DFT (PBEsol) predicts that BiAgSr(11-20) surface in P63mc (4.9 Å film) has a γ_surf of 0.72 J/m2.

PET-OMAD-S (machine-learned potential) predicts that YAgCu in I4mm has a heat of formation of -0.22 eV atom⁻¹.